| compound | case | method | remark | activation energy of the vacancy hop relative to that of Ti itself (difference in barriers minus vacancy binding) [eV] |
|---|---|---|---|---|
| Ti-site Sn in amorphous Ti42Si8N50 | mean across local environments, one per site | RPBE on r2SCAN geometries | not checked against measurements; a learned potential made the glass; some hops differ from the host atom's; other atoms move most in some hops; sites were chosen for an easy hop of the host's atom | -1.04 |
| Ti-site Ir in amorphous Ru50Ti50 | mean across local environments, one per site | PBEsol on r2SCAN geometries | the same calculation in r2SCAN missed its lab check; a learned potential made the glass; only 1 site gave a value; sites were chosen for an easy hop of the host's atom | 0.50 |
| Ti-site Rh in amorphous Ru50Ti50 | mean across local environments, one per site | DFT (r2SCAN) | this method missed its lab check; a learned potential made the glass; only 1 site gave a value; sites were chosen for an easy hop of the host's atom | 0.00 |
| Ti-site In in amorphous Ti42C17N41 | mean across local environments, one per site | RPBE on r2SCAN geometries | not checked against measurements; a learned potential made the glass; some hops differ from the host atom's; some hops end in hardly any well; sites were chosen for an easy hop of the host's atom | -1.57 |